Computed values

monoclinic hafnium oxide, La–H defect pair (La_Hf–H_i), total magnetic moment 2 μB for q = +2 and 1 μB for q = +1 / HSE (remark: the same atoms are lower as another defect; the host also self-traps holes; such energies were too low in their lab check) / vertical absorption energy for exciting a valence band electron to the defect at charge +2: 1.55 eV